surface reaction Rh(acac)3(ads) → Rh(acac)2(ads) + acac(ads) on Rh(111) at an initial O coverage of 5.1 nm⁻², 1.57 nm² cell, acac: acetylacetonate / rev-vdW-DF2 (remark: this method missed its lab check on clean surfaces' barriers; any barrier to entering the layer is left out; DFT didn't follow the whole path) / transition-state energy referenced to the vapor-phase reactant: -0.47 eV
the reaction Cu(hfac)2* → Cu(hfac)* + hfac* on Al-terminated θ-CuAl2(001) precovered with 2.7 CH3 per nm², 1.83 nm² cell, hfac: hexafluoroacetylacetonate / optB88-vdW//rev-vdW-DF2 (remark: the same calculation in rev-vdW-DF2 missed its lab check on clean surfaces' barriers; the saddle has no imaginary mode on a rigid slab; the surface itself rearranges) / transition-state energy referenced to the vapor-phase reactant: -6.53 eV / ETS(covered) − ETS(clean), both relative to the gas phase: -0.22 eV
SiI2* dissociation to SiI* + I* on the NiSi(111) surface exposing both Ni and Si / RPBE//rev-vdW-DF2 (remark: the saddle has no imaginary mode on a rigid slab; the surface itself rearranges; the barrier may be too low, as DFT didn't follow the whole path) / transition-state energy referenced to the vapor-phase reactant: -1.79 eV
CH3OH* → CH3O* + H* on Ir(111) precovered with 13.6 F/nm², surface cell area 1.03 nm² / optB88-vdW//rev-vdW-DF2 (remark: the same calculation in rev-vdW-DF2 missed its lab check on clean surfaces' barriers; any barrier to entering the layer is left out) / transition-state energy referenced to the vapor-phase reactant: -0.29 eV
hydrogen loss from adsorbed CH3CH2CH3 (CH3CH2CH3* → CH3CHCH3* + H*) on the Mo/Si-terminated (110) slab of tetragonal MoSi2 / RPBE//rev-vdW-DF2 / transition-state energy referenced to the vapor-phase reactant: 1.41 eV
HI(a) → H(a) + I(a) on the (0001) face of ruthenium precovered with iodine at 5.9 atoms/nm², surface cell area 1.02 nm² / rev-vdW-DF2 (remark: this method missed its lab check on clean surfaces' barriers; any barrier to entering the layer is left out; the saddle is mainly another motion than the bond's breaking) / transition-state energy referenced to the vapor-phase reactant: -0.55 eV
the reaction Zn(C2H5)(acac)* → Zn(acac)* + C2H5* on Cu(111), acac: acetylacetonate / RPBE//rev-vdW-DF2 (remark: the top lies below the separated reactants or products) / transition-state energy referenced to the vapor-phase reactant: 0.53 eV
the reaction PtCl2(CO)2* → PtCl2(CO)* + CO* on Si-terminated PtSi(011) (axes b < a < c) / RPBE//rev-vdW-DF2 (remark: it probably has a faster way to split; only an estimate, as no saddle converged; the top lies below the separated reactants or products) / transition-state energy referenced to the vapor-phase reactant: -0.28 eV
reaction Al(CH3)2(Cp)* → Al(CH3)2* + (Cp)* on Al/Co-terminated CoAl(110) / RPBE//rev-vdW-DF2 (remark: a lower path, on which other bonds change too, may exist; further bonds break past the saddle) / transition-state energy referenced to the vapor-phase reactant: 0.31 eV
N2H4* → NH2NH* + H* on Mo(110) precovered with 3.6 Br/nm², surface cell area 1.12 nm² / RPBE//rev-vdW-DF2 (remark: any barrier to entering the layer is left out) / transition-state energy referenced to the vapor-phase reactant: -0.14 eV
*SiBrCl3 → *SiBrCl2 + *Cl on Mo3Si(110) (Si-terminated) / r²SCAN+rVV10//rev-vdW-DF2 (remark: the same calculation in rev-vdW-DF2 missed its lab check; DFT didn't follow the whole path) / transition-state energy referenced to the vapor-phase reactant: -0.27 eV
Me-amd* + SiI3* formation from SiI3N(C(CH3)(NCH3))(CH3)* on (111)-oriented, Si-terminated CoSi2, Me-amd: N,N'-dimethylacetamidinate / r²SCAN+rVV10//rev-vdW-DF2 (remark: the same calculation in rev-vdW-DF2 missed its lab check; only an estimate, as no saddle converged) / transition-state energy referenced to the vapor-phase reactant: -0.27 eV
decomposition of Si2H6* into 2 SiH3* over the Ru/Si-terminated (110) surface of RuSi in the CsCl structure / rev-vdW-DF2 (remark: this method missed its lab check; it probably has a faster way to split) / transition-state energy referenced to the vapor-phase reactant: -1.90 eV
the reaction Al(CH3)3* → Al(CH3)2* + CH3* on Al/Ni-terminated NiAl(110) precovered with 5.3 CH3 per nm², 0.94 nm² cell / RPBE//rev-vdW-DF2 (remark: the saddle has no imaginary mode on a rigid slab) / transition-state energy referenced to the vapor-phase reactant: 0.61 eV / ETS(covered) − ETS(clean), both relative to the gas phase: 0.37 eV
dissociation of Al(CH3CH(CH2)CH3)2(acac)* into Al(CH3CH(CH2)CH3)(acac)* and CH3CH(CH2)CH3* on Al/Rh-terminated RhAl(110), acac: acetylacetonate / RPBE//rev-vdW-DF2 (remark: only an estimate, as no saddle converged) / transition-state energy referenced to the vapor-phase reactant: 1.61 eV
the reaction SiCl3N(C(CH3)(NCH(CH3)2))(CH(CH3)2)* → iPr-amd* + SiCl3* on Si-terminated NiSi2(111), iPr-amd: N,N'-diisopropylacetamidinate / optB88-vdW//rev-vdW-DF2 (remark: the same calculation in rev-vdW-DF2 missed its lab check; the saddle is mainly another motion than the bond's breaking) / transition-state energy referenced to the vapor-phase reactant: 0.19 eV
the reaction WO2I2* → WO2I* + I* on Si-terminated tetragonal WSi2(112) / r²SCAN+rVV10//rev-vdW-DF2 (remark: the same calculation in rev-vdW-DF2 missed its lab check; the saddle is mainly another motion than the bond's breaking) / transition-state energy referenced to the vapor-phase reactant: -3.48 eV
reaction Ti(CH3CH(CH3)O)4* → Ti(CH3CH(CH3)O)3(CH3C(CH3)O)* + H* on Al-terminated Al3Ti(110) precovered with 5.9 CH3 per nm², surface cell area 1.87 nm² / r²SCAN+rVV10//rev-vdW-DF2 (remark: the same calculation in rev-vdW-DF2 missed its lab check on clean surfaces' barriers; the barrier may be too low, as DFT didn't follow the whole path) / transition-state energy referenced to the vapor-phase reactant: 0.51 eV
reaction Co(iPr-amd)2* → Co(CH3CH(CH3)NC(CH3)NC(CH3)CH3)(iPr-amd)* + H* on Co/Si-terminated CoSi(100), iPr-amd: N,N'-diisopropylacetamidinate / rev-vdW-DF2 (remark: this method missed its lab check) / transition-state energy referenced to the vapor-phase reactant: -3.57 eV
reaction Ru(acac)2(CO)2* → Ru(acac)2(CO)* + CO* on Al-terminated RuAl(100) precovered with 1.9 acac per nm², 1.61 nm² cell, acac: acetylacetonate / optB88-vdW//rev-vdW-DF2 (remark: the same calculation in rev-vdW-DF2 missed its lab check on clean surfaces' barriers; the barrier may be too high, as the path starts above the reactants' lowest state; the saddle has no imaginary mode on a rigid slab; any barrier to entering the layer is left out) / transition-state energy referenced to the vapor-phase reactant: -2.34 eV
dissociation of adsorbed AlH2(N(CH3)2) into adsorbed AlH(N(CH3)2) and an adsorbed H atom on the Al/Ir-terminated (110) surface of IrAl / optB88-vdW//rev-vdW-DF2 (remark: the same calculation in rev-vdW-DF2 missed its lab check) / transition-state energy referenced to the vapor-phase reactant: -3.32 eV
dissociation of adsorbed AlH(CH3)2 into adsorbed AlH(CH3) and CH3 on mixed Al/Sc-terminated Al3Sc(111) precovered with 16.4 aluminum atoms per nm², surface cell area 1.16 nm² / RPBE//rev-vdW-DF2 (remark: the surface itself rearranges; counts from the reactant's rearranged layer) / transition-state energy referenced to the vapor-phase reactant: -0.48 eV / ETS(covered) − ETS(clean), both relative to the gas phase: -0.03 eV